HSE03+SOC gives intermetallic AuAl (1 0 0) in I4/mcm (slab thickness = 13.1 Å) (remark: doubtful: it includes the strain energy of another functional's geometry) a surface formation energy of 0.65 J/m2.
PBEsol gives the (001) surface of Ba2InO4 in I4/mmm (6.6 Å film) a surface formation energy of 0.55 J/m2.
HSE06 predicts that the (10-11) surface of AlB2-type HfB2 in P6/mmm (19.2 Å film) (remark: doubtful: it includes the strain energy of another functional's geometry) has a surface formation energy of 3.17 J/m2.
HSE06 gives intermetallic WPt2Ni (1 0 0) in I4/mmm (slab thickness = 3.8 Å) (remark: doubtful: it includes the strain energy of another functional's geometry) a surface formation energy of 2.54 J/m2.
BEEF-vdW gives the (1 0 0) face of lanthanum platinum aluminum silicide (LaPtAlSi2) in I4mm (slab thickness = 13.0 Å) (remark: doubtful: it includes the strain energy of another functional's geometry) a surface formation energy of 1.05 J/m2.
r²SCAN+SOC predicts that HfNbCSn (10-10) in P6_3mc (slab thickness = 8.4 Å) (remark: doubtful: it includes the strain energy of another functional's geometry) has a surface formation energy of 2.38 J/m2.
HSE06 predicts that the (11-20) surface of Pb2SnSTe2 in P3m1 (6.6 Å film) has a surface formation energy of 0.33 J/m2.
optB88-vdW predicts that intermetallic YPt2Al (11-20) in R-3m (slab thickness = 4.3 Å) (remark: doubtful: it includes the strain energy of another functional's geometry) has a surface formation energy of 1.55 J/m2.
MACE-MPA-0 (machine-learned potential) gives the (0 1 0) face of scandium copper germanide (Sc2CuGe2) in C2/m (slab thickness = 4.0 Å) a surface formation energy of 1.30 J/m2.
r2SCAN gives GaAl2B2N5 (0 1 0) in Imm2 (slab thickness = 14.3 Å) a surface formation energy of 3.00 J/m2.
HSE06 gives the (1 0 0) face of magnesium zinc oxide (Mg2ZnO3) in Cmc2_1 (slab thickness = 14.7 Å) a surface formation energy of 1.44 J/m2.
r2SCAN gives the (10-10) surface of CeAgPb in P63mc (4.2 Å film) (remark: doubtful: it includes the strain energy of another functional's geometry) a surface formation energy of 1.04 J/m2.
HSE06 predicts that intermetallic Co2NiAgAl4 (1 0 0) in Cmmm (slab thickness = 9.1 Å) (remark: doubtful: it includes the strain energy of another functional's geometry) has a surface formation energy of 1.75 J/m2.
HSE06 predicts that Mg3Zn3S5Se (0 1 0) in Cm (slab thickness = 11.8 Å) has a surface formation energy of 0.54 J/m2.
r2SCAN predicts that intermetallic SrAgBi (0 0 1) in P4/nmm (slab thickness = 15.0 Å) has a surface formation energy of 0.36 J/m2.
PET-MAD-S 1.6 (machine-learned potential) gives intermetallic La6Ag2Zn (10-10) in P-3m1 (slab thickness = 14.1 Å) a surface formation energy of 0.79 J/m2.
WC predicts that the (1 1 0) face of titanium vanadium oxide (TiVO4) in C222_1 (slab thickness = 4.6 Å) (remark: doubtful: it includes the strain energy of another functional's geometry) has a surface formation energy of 0.60 J/m2.
SevenNet-l3i5 (machine-learned potential) predicts that the (100) surface of Y3Pd2 in P4/mbm (15.4 Å film) has a surface formation energy of 0.76 J/m2.
BLYP predicts that the (11-20) surface of Sr2RhZn in R3m (6.5 Å film) (remark: doubtful: it includes the strain energy of another functional's geometry) has a surface formation energy of 0.67 J/m2.
PBEsol gives intermetallic Au5Cu4Ga2 (1 0 0) in C2/m (slab thickness = 8.6 Å) a surface formation energy of 1.32 J/m2.
PBEsol gives NiAlNO (1 0 1) in P4/nmm (slab thickness = 15.6 Å) a surface formation energy of 0.75 J/m2.
r2SCAN gives the (001) surface of ε-FeSi in P213 (4.4 Å film) a surface formation energy of 1.97 J/m2.
optPBE-vdW predicts that intermetallic CuZn3Ga (0 1 0) in Cmcm (slab thickness = 17.2 Å) (remark: doubtful: it includes the strain energy of another functional's geometry) has a surface formation energy of 0.91 J/m2.
r2SCAN gives intermetallic Sr4IrPd (0 0 1) in C2/c (slab thickness = 9.6 Å) a surface formation energy of 0.48 J/m2.
PBEsol predicts that intermetallic YNi4GaAl2 (10-10) in R-3m (slab thickness = 5.8 Å) has a surface formation energy of 1.92 J/m2.
r²SCAN+D3(BJ) gives the (1 0 0) face of lanthanum gold gallium silicide (LaAu2GaSi) in P4/nmm (slab thickness = 4.3 Å) a surface formation energy of 1.40 J/m2.
HISS predicts that intermetallic Zr6FeCo5 (0 1 0) in Cmmm (slab thickness = 6.7 Å) (remark: doubtful: it includes the strain energy of another functional's geometry) has a surface formation energy of 2.18 J/m2.
PET-OMat-S (machine-learned potential) gives the (101) surface of Ru2NiAl3 in P4/mmm (8.4 Å film) a surface formation energy of 2.36 J/m2.
SevenNet-0 (machine-learned potential) predicts that intermetallic La3Pd2Ag (11-20) in R-3c (slab thickness = 3.8 Å) (remark: doubtful: the cell's symmetry or starting geometry may have kept it from a lower structure) has a surface formation energy of 0.67 J/m2.
r2SCAN gives the (11-20) surface of Zn2InSb2 in P-3m1 (6.5 Å film) a surface formation energy of 0.47 J/m2.
r2SCAN predicts that the (100) surface of LaScPt2Zn in I-4m2 (6.1 Å film) has a surface formation energy of 1.26 J/m2.
r2SCAN predicts that the (11-20) surface of B3P2As in P3m1 (8.1 Å film) has a surface formation energy of 1.86 J/m2.